- Pt$_3$Y$_2$Si$_5$ [Ibam, No. 72]: DFT-r2SCAN density of states at the Fermi energy including spin-orbit interaction 0.23 per eV per atom, E$_{coh}$ (SOC) 5.70 eV per atom
- NiCr2O6 [P-1]: r2SCAN+U mean atomic volume 11.7 A^3/atom
- Sn$_{13}$Rh$_4$Nd$_3$ [Pm$\bar{3}$n, No. 223]: DFT-r2SCAN ΔH$_f$ -0.58 eV per atom
- Sn$_2$Ga$_3$NiY$_3$ [P$\bar{6}$2m, No. 189]: DFT-r2SCAN bulk elastic modulus 73 GPa
- Sn$_2$ZnAu$_6$ [Cmmm, No. 65]: DFT-r2SCAN Au 5d PDOS at E$_F$ (states/eV/Au atom) 0.093, Zn 3d PDOS at E$_F$ (states/eV/Zn atom) 0.007, Sn 5s PDOS at E$_F$ (states/eV/Sn atom) 0.13, Sn 5p PDOS at E$_F$ (states/eV/Sn atom) 0.50
- terbium orthoferrite (TbFeO$_3$) [Pnma, No. 62]: r2SCAN+U m$_h$* along a 2.4 mₑ, hole effective mass along b 2.5 mₑ, hole effective mass along the c axis 2.6 mₑ
- ZnMg$_2$Ca [Cmcm, No. 63]: DFT-r2SCAN worst-axis resistivity scaling figure of merit ρ$_0$ × λ 17.1 ×10⁻¹⁶ Ω m²
- SnMgAcH [P4/nmm, No. 129]: DFT-HSE06 calculated band gap in the presence of spin-orbit coupling 0.00 eV
- TcNb$_2$Ba$_4$O$_{12}$ [R3m, No. 160]: DFT-r2SCAN average Ba Bader charge 1.62 e, average Nb Bader charge 2.78 e, average Tc Bader charge 2.49 e, average O Bader charge -1.21 e
- Rh$_2$InTe$_3$ [P$\bar{3}$m1, No. 164]: DFT-r2SCAN mean atomic volume 23.9 A^3/atom
- MnHfSi$_2$ [Pbam, No. 55]: DFT-r2SCAN density of states at the Fermi energy including spin-orbit interaction 0.24 per eV per atom, E$_{coh}$ (SOC) 5.25 eV per atom
- Mg2PtAg [P4/mmm]: DFT-r2SCAN ΔH$_f$ -0.56 eV per atom
- NiVNb$_6$ [I4/mmm, No. 139]: DFT-r2SCAN bulk elastic modulus 173 GPa
- Pd$_2$RuYB [P4/mmm, No. 123]: DFT-r2SCAN mean Bader atomic volume of yttrium 13.8 Å3, mean Bader atomic volume of ruthenium 18.6 Å3, mean Bader atomic volume of palladium 18.1 Å3, mean Bader atomic volume of boron 6.9 Å3
- GaAuSrBa [Amm2, No. 38]: DFT-r2SCAN principal component of the electric field gradient at the barium site 8.19 ×10²¹ V/m², EFG asymmetry parameter η at the Ba site 0.99, Ba quadrupolar coupling constant C$_Q$ (absolute value) 46.7 MHz, highest nuclear quadrupole resonance frequency of barium 26.9 MHz, principal component of the electric field gradient at the strontium site -3.57 ×10²¹ V/m², EFG asymmetry parameter η at the Sr site 0.44
- ordered Ta$_{0.75}$Nb$_{0.25}$Mo$_2$ [Immm, No. 71]: DFT-r2SCAN density of states at the Fermi energy including spin-orbit interaction 0.42 per eV per atom
- Al$_5$Ga$_4$Zn$_2$ [P$\bar{1}$, No. 2]: DFT-r2SCAN real part of the dielectric function at 633 nm -53, imaginary dielectric function ε$_2$(633 nm) 29
- Au$_2$ZrSc [P4/mmm, No. 123]: DFT-r2SCAN mean atomic volume 19.6 A^3/atom
- Au$_3$K$_3$Sb$_2$ [R$\bar{3}$m, No. 166]: r2SCAN+rVV10 n(K 3p) per atom summed over filled states 6.0, occupied K 3p band centre relative to the VBM -14.50 eV, n(Au 5d) per atom summed over filled states 9.8, occupied Au 5d band centre relative to the VBM -3.68 eV, n(Sb 5s) per atom summed over filled states 1.7, occupied Sb 5s band centre relative to the VBM -8.64 eV
- CaNiGeSi [Cmcm]: DFT-r2SCAN principal component of the electric field gradient at the silicon site -3.44 ×10²¹ V/m², EFG asymmetry parameter η at the Si site 0.31
- Sn$_3$CrV$_{12}$ [Pmmm, No. 47]: DFT-r2SCAN n(Sn 5p) per atom summed over filled states 3.2, barycentre of the filled part of the Sn 5p band referenced to the Fermi energy -3.49 eV
- Zn$_3$AcN$_3$ [P6$_3$/m, No. 176]: r2SCAN shifted to the HSE06 gap n(E ⊥ c) at 589 nm 2.61, real part of the refractive index for E ∥ c at 589 nm 2.64
- VTi$_4$Si$_3$ [I4/mcm, No. 140]: DFT-r2SCAN λ$_{dip}$ (reflectance) 660 nm, R at the reflectance dip 46 %
- InPtSr$_3$ [C2/m, No. 12]: DFT-r2SCAN Im ε$_{inter}$ at ħω = 0.5 eV 50, Im ε$_{inter}$ at ħω = 0.75 eV 34, Im ε$_{inter}$ at ħω = 1 eV 26, Im ε$_{inter}$ at ħω = 1.25 eV 19, Im ε$_{inter}$ at ħω = 1.5 eV 18, Im ε$_{inter}$ at ħω = 2 eV 12